Simulation summary

Formula  Symmetry  System  Theory  Remark  Result
cyclo[CH2CH2CH2CHCH] adsorbed on Ru(0001)  -  -  rev-vdW-DF2  this method missed its lab check on binding energies  adsorption free energy in the harmonic approximation at 200 °C and 10 Pa -0.25 eV; adsorption free energy in the harmonic approximation at 300 °C and 10 Pa 0.03 eV; adsorption free energy in the harmonic approximation at 400 °C and 10 Pa 0.30 eV
aluminum nitride  P6_3mc, hexagonal  Al-site Si at an a-type TED, Burgers vector 1/3⟨11-20⟩, line along [0001], glide plane (1-100), core structure: 4 ring, one defect per 10.0 Å of line  HSE06 on r2SCAN geometries  not checked against measurements  thermodynamically stable defect charge state at the core, midgap Fermi level 1 e; lowest-formation-energy charge state in the bulk crystal, E_F at midgap 1 e; +1/0 charge-state transition energy at the dislocation core, referenced to the bulk valence band edge 3.38 eV; 0/-1 charge-state transition energy at the dislocation core, referenced to the bulk valence band edge 3.58 eV
a regular Si-O bond near the interface of SiO2 on Si(001)  -  0.7 Å into the amorphous SiO2 from interface 1, total charge 0, reaction: among the atoms of Si-O + H2O, a step that breaks O-H and forms Si-O and O-H  RPBE  one path at one site in one model; a more direct path may be much lower; not checked against measurements  energy at the top of the minimum-energy path relative to the unreacted neutral site and isolated H2O 1.94 eV
V_O near the SiO2/4H-SiC(1-100) interface  -  distance to interface 2 = 4.6 Å, in a-SiO2, Si coordination number 2  HSE06  one site in one model; not converged with the cell's size; this method missed its lab check; includes rebonding  ΔQ (+2/+1) 8.4 amu^½ Å
SiMe3(NEt2) adsorbed on TiN(111), with a full layer of O in the places of the next N  -  not dissociated, surface concentration 1.08E14 cm-2  r2SCAN+rVV10  an idealized termination; a bond of the surface opens  shortest bond from adsorbate N to surface Ti 2.15 Å; largest-magnitude change in Si-N bond length on adsorption (signed) 0.114 Å; largest-magnitude change in C-N bond length on adsorption (signed) 0.061 Å; largest-magnitude change in Si-C bond length on adsorption (signed) -0.015 Å
amorphous HfO2 with 6.7 OH/nm²  -  reaction O-H* + HfCp(NMe2)3 → O-Hf(C5H5)(NMe2)2* + HNMe2 (HfCp(NMe2)3 = (cyclopentadienyl)tris(dimethylamido)hafnium) at a full inhibitor layer of acetylacetone (enol) (bound by Hacac + OH* → C5H7O2* + H2O; 3.3 per nm²), 1.19 nm² surface unit cell, gas-phase pressure of 10 Pa  transition-state theory on ωB97M-V//r2SCAN+rVV10  not checked against measurements; a higher saddle may lie on the way; a surface atom is drawn up, over an unknown barrier; an unconfirmed saddle; one patch of a glass that a learned potential made; with estimated vibrations  base-10 logarithm of the per-site net rate in s⁻¹ at 150 °C, assuming no competing reactions -26.8; base-10 logarithm of the per-site net rate in s⁻¹ at 250 °C, assuming no competing reactions -23.1; base-10 logarithm of the per-site net rate in s⁻¹ at 350 °C, assuming no competing reactions -20.5
WZ-ZnO(10-10) (clean surface + 4.5 H_ads per nm²)  -  removal of one surface atom as H2O(g), simulation cell with a 1.34 nm² cross-section parallel to the surface  RPBE//r2SCAN+rVV10  not checked against measurements; an upper bound  lowest removal energy found among the sites, with any ligands supplied by the surface 0.71 eV
P2O5-SiO2 glass with an atomic ratio Si:P of 8:1 (model composition Si32P4O74)  -  reaction P=O + NH3 → P(NH2)-OH of one molecule with one P=O bond, at one 1.45 Å bond picked for a low transition state and for a low product, with the attacked P bonded to 4 O, and the double bond's O to 1 P  rev-vdW-DF2 on r2SCAN+rVV10 geometries  the same calculation in r2SCAN+rVV10 missed its lab check on reaction energies; the glass is a bond-switching model  product-state energy with the free molecule plus empty glass as the zero of energy (negative = more stable) 0.00 eV
vanadium aluminum carbide  P6_3/mmc, hexagonal  H bound to the V vacancy, H coordinated by 3 V, one Al displaced from its lattice site onto the V sublattice, vacancy formation energy included, referenced to H2 gas and elemental V  r2SCAN+rVV10 on rescaled r2SCAN geometries  not checked against measurements  energy of solution ΔE_sol (ZPE not included) 3.47 eV; solution energy including r2SCAN zero-point energy 3.54 eV
reaction SiH(OH)2(g) + e⁻ → SiH(OH)⁺(g) + OH(g) + 2e⁻  -  -  B2GP-PLYP-D3(BJ)//ωB97X-D3(BJ)  not checked against measurements  thermochemical threshold E_th(0 K) 12.57 eV
rutile TiO2 with 1 Ge for Ti in 8 formula units  -  (110) film clamped to the lattice of RuO2, space group Cm, the ideal rutile cell's axes a ≤ b  r2SCAN+rVV10  not checked against measurements; for one orientation of the dopants; the cell is polar, so this may be a frozen ferroelectric's response; undoped rutile TiO2 comes out much too soft; includes local shifts around the defects  ionic polarisation using formal charges 8.4 μC/cm²
iridium  Fm-3m, cubic  Sn(Ir)  r²SCAN  -  defect relaxation volume (216-site supercell) 5.0 Å³; separation between the defect atom and its nearest Ir neighbour 2.76 Å; Q_Bader(Sn), defect atom 1.21 e
pristine Mo(110)  -  inhibitor layer of butanethiol (bound by BuSH → C4H9S* + ½ H2), 1.54 nm² slab cell, inhibitor loading 0.7 molecules/nm²  r2SCAN+rVV10  -  average S-Mo bond length to the surface 2.44 Å; mean Bader charge of the largest adsorbed fragment of a molecule -0.61 e; change in the surface-normal dipole moment per cell compared with the uninhibited surface, positive if its positive end is on the vacuum side 0.52 e Å
CsCl-type RhAl(110) with one adsorbed F atom per cell  -  100 Å² surface cell  r2SCAN + Boltzmann transport  this method missed its lab check on pure metals; a wider cell would probably scatter more  degree of diffuse electron scattering, 1 - p (0 when purely specular) 0.213; resistivity size-effect coefficient per surface, Δρ × t, thick-film limit, average over current directions 6.02 μΩ cm nm; thickness-normalized surface resistivity contribution, Δρ·t per surface, thick film, [001] current direction 5.64 μΩ cm nm; thickness-normalized surface resistivity contribution, Δρ·t per surface, thick film, [1-10] current direction 6.48 μΩ cm nm; σ_diff per defect 11.1 Å²; ρt (defective) − ρt (clean), scaled to an areal defect density of 1 nm⁻² 3.14 μΩ cm nm
a free-standing (100) film of 6 cation layers cut from non-polar orthorhombic (Pbcn) Hf0.5Zr0.5O2  -  indexed on a 4.9 × 5.7 × 5.2 Å cell, Hf and Zr in alternate planes, at -1.5% biaxial strain, bare  r2SCAN on r2SCAN+rVV10 geometries  not checked against measurements; it may have no barrier to the lower form; only metastable  surface energy σ (mean of both faces, relative to the equally strained crystal) 2.1 J/m2; excess energy over the strain-free bulk monoclinic polymorph (P21/c) 751.4 meV per cation; magnitude of the vacuum-level step across the film 0.44 eV
pristine W(100)  -  one impact of a neutral 15 eV He atom, incident along the normal, on a line that passes 0.90 Å from W at the top and 1.31 Å from W 1.5 Å below the top, slab at 0 K, at the moment of the greatest force on the projectile  r2SCAN+rVV10 on r2SCAN geometries  not checked against measurements; one trajectory, not a mean  E_pot relative to the resting slab plus the isolated projectile 8.88 eV